DFT results

Q: What does r²SCAN give for Sr<sub>3</sub>Ru<sub>2</sub>O<sub>7</sub> in I4/mmm, #139?
A: The spin polarisation of current is -71 %.

Task: estimate the r²SCAN result for BaZrZn<sub>4</sub> in P6/mmm, #191.
Answer: mean interband ε2 from 800 to 2500 nm 22

Q: What does r²SCAN give for AgB3O5 in Pna21?
A: The gap slope with pressure is 12.6 meV/GPa, the calculated gap slope with log volume is -1.38 eV, the calculated least direct gap slope with log volume is -1.38 eV and the hydrostatic bulk modulus is 110 GPa.

Task: estimate the r²SCAN shifted to the HSE06 gap result for MgTiIr<sub>2</sub> in Fm-3m, #225.
Answer: refractive index at long wavelengths 7.15, electronic permittivity 51.1, refractive index at 589 nm 3.85, onset of direct absorption at 1 per μm 0.54 eV, calculated onset above band gap 0.05 eV and onset of direct absorption at 10 per μm 0.66 eV

Q: What does r²SCAN give for RhSbTe in Pca2<sub>1</sub>, #29?
A: The electron density of states mass is 1.3 m_e, the effective density of conduction states at 300 K is 3.8e+19 per cm³, the distance to the next conduction band is 0.14 eV, the hole mass is 0.32 m_e, the hole density of states mass is 1.4 m_e and the effective density of valence states at 300 K is 4e+19 per cm³.

Q: What does r²SCAN+rVV10 shifted to the HSE06 gap give for C<sub>11</sub>H<sub>19</sub>ClNNbOSi in P-1, #2?
A: The refractive index at 589 nm (at 51° from b) is 1.71, the refractive index at 589 nm (at 40° from a) is 1.74 and the refractive index at 589 nm (at 40° from b) is 1.88.

Task: estimate the r²SCAN result for YZn2Ga in Amm2.
Answer: permittivity at 633 nm (ε1) 3.0 and permittivity at 633 nm (ε2) 25

Q: What does r²SCAN give for BaSr<sub>2</sub>CaPt in P4/mmm, #123?
A: The colour CIELAB (L*) is 83, the colour CIELAB (a*) is -4, the colour CIELAB (b*) is 33 and the colour CIELAB (C*) is 33.

Q: What does r²SCAN+rVV10 give for La<sub>4</sub>PtSe<sub>2</sub>S in P2/m, #10?
A: The elastic constant (C11) is 107 GPa, the elastic constant (C12) is 48.3 GPa, the elastic constant (C13) is 53.1 GPa, the elastic constant (C22) is 123 GPa, the elastic constant (C23) is 59.6 GPa and the elastic constant (C33) is 107 GPa.

Task: estimate the r²SCAN+U shifted to the HSE06 gap result for PbCo<sub>2</sub>(AsO<sub>4</sub>)<sub>2</sub> in R-3, #148.
Answer: onset of direct absorption at 1 per μm 4.14 eV, calculated onset above band gap 0.28 eV, onset of direct absorption at 10 per μm 5.11 eV, direct absorption at 589 nm 0.00 per μm and efficiency of an ideal solar cell 0.5 μm thick by direct absorption 0.0 %

Task: estimate the r²SCAN result for Nb<sub>3</sub>Sb<sub>2</sub>S<sub>6</sub> in P6<sub>3</sub>/mcm, #193.
Answer: band centre from the Fermi level (filled shells, S 3p) -3.63 eV

Task: estimate the r²SCAN result for BaMg<sub>2</sub>Zn<sub>4</sub>Al in R-3m, #166.
Answer: electrons per atom (filled shells, Ba 5p) 6.0, band centre from the Fermi level (filled shells, Ba 5p) -13.75 eV, electrons per atom (filled shells, Zn 3d) 10, band centre from the Fermi level (filled shells, Zn 3d) -7.49 eV, electrons per atom (filled shells, Al 3p) 3.6 and band centre from the Fermi level (filled shells, Al 3p) -3.30 eV

Task: estimate the r²SCAN result for Ni<sub>5</sub>Pt<sub>2</sub>Cu in I4/mmm, #139.
Answer: absorption of a small sphere in water (400 to 700 nm) 15 μm²/μm³ and absorption of a small sphere in water (700 to 1350 nm) 3.0 μm²/μm³

Q: What does r²SCAN give for YAuPb in F-43m, #216?
A: The nearest neighbours (Au–Pb) is 2.94 Å and the nearest neighbours (Y–Au) is 2.94 Å.

Q: What does r²SCAN give for BaCa2ZnS4 in Cmcm?
A: The volume is 24 Å³/atom.

Q: What does r²SCAN give for Y2RhAgAl4 in Amm2, No. 38?
A: The states at the Fermi level per eV per atom of its element (Y 4d) is 0.69, the states at the Fermi level per eV per atom of its element (Rh 4d) is 0.31, the states at the Fermi level per eV per atom of its element (Ag 4d) is 0.045 and the states at the Fermi level per eV per atom of its element (Al 3p) is 0.30.

Task: estimate the r²SCAN result for Y4PtPSe2 in P2/m.
Answer: resistivity times mean free path along worst axis 32.2 ×10⁻¹⁶ Ω m²

Q: What does r²SCAN give for Cs<sub>3</sub>RbCa<sub>2</sub>F<sub>9</sub> in P-3m1, #164?
A: The magnetisation is 0.037 T and the spin polarisation at Fermi level is -100 %.

Q: What does r²SCAN give for HfTi<sub>2</sub>Bi in P4/mmm, #123?
A: The states at the Fermi level per eV per atom of its element (Hf 5d) is 0.54, the states at the Fermi level per eV per atom of its element (Ti 3d) is 1.17, the states at the Fermi level per eV per atom of its element (Bi 6s) is 0.007 and the states at the Fermi level per eV per atom of its element (Bi 6p) is 0.10.

Task: estimate the r²SCAN result for BaPdSi in P2<sub>1</sub>3, #198.
Answer: calculated band gap 0.0 eV

Q: What does HSE06 give for Rb<sub>3</sub>PmTb<sub>2</sub>Te<sub>6</sub> in C2/m, #12 (remark: 4f levels left out)?
A: The calculated least direct gap is 2.54 eV, the calculated band gap with spin-orbit coupling is 1.62 eV and the calculated least direct gap with spin-orbit coupling is 2.43 eV.

Task: estimate the r²SCAN result for Sc5N4 in R-3m (remark: metallic, and in good metals electrons carry most of the heat).
Answer: transverse sound speed 4.72 km/s, mean sound speed 5.24 km/s, Debye temperature 665 K and minimum lattice thermal conductivity 1.8 W/(m K)

Q: What does r²SCAN give for LaCeMn<sub>2</sub>Sb<sub>2</sub>O<sub>2</sub> in P4mm, #99?
A: The electron mass (in the ab plane) is 2.5 m_e and the electron mass (along c) is 2.8 m_e.

Task: estimate the HSE06 result for Rb<sub>4</sub>ZrS<sub>4</sub> in P4<sub>2</sub>/nmc, #137.
Answer: calculated band gap 4.2 eV

Task: estimate the r²SCAN result for FeIr in Pnma.
Answer: largest spin moment within a sphere 3.02 μB and best other order less best altermagnet -143 meV per magnetic atom

Task: estimate the r²SCAN result for Mn2AlCr3Se8 in R-3m.
Answer: energy above hull 7 meV/atom, cohesive energy 3.83 eV/atom and density 5.06 g/cm³

Task: estimate the r²SCAN+rVV10 result for EuYb<sub>2</sub>SbBr<sub>3</sub> in P4/mmm, #123.
Answer: nearest neighbours (Eu–Br) 3.02 Å, nearest neighbours (Yb–Br) 3.02 Å and nearest neighbours (Yb–Sb) 3.02 Å

Task: estimate the r²SCAN+rVV10 result for RbNaPaBr<sub>6</sub> in P-31c, #163.
Answer: band centre from the valence band top (filled shells, Br 4p) -3.30 eV

Q: What does r²SCAN give for TlInO<sub>3</sub> in R-3, #148?
A: The energy above hull is 25 meV/atom, the cohesive energy is 3.89 eV/atom, the density is 9.00 g/cm³ and the formation energy with spin-orbit coupling is -1.271 eV/atom.

Q: What does r²SCAN give for Ba2LuReO6 in Fm-3m?
A: The mean Bader charge (Ba) is 1.58 e, the mean Bader charge (Lu) is 2.15 e, the mean Bader charge (Re) is 2.56 e and the mean Bader charge (O) is -1.31 e.

Q: What does r²SCAN+U+rVV10 shifted to the HSE06 gap give for CsCd<sub>2</sub>MnBr<sub>8</sub> in P-1, #2?
A: The refractive index at 589 nm (at 43° from c) is 1.17, the refractive index at 589 nm (at 20° from b) is 1.87 and the refractive index at 589 nm (at 32° from a) is 1.98.

Q: What does r²SCAN give for Ca<sub>2</sub>PdZn<sub>7</sub> in P-4m2, #115?
A: The states at the Fermi level is 0.38 per eV per atom.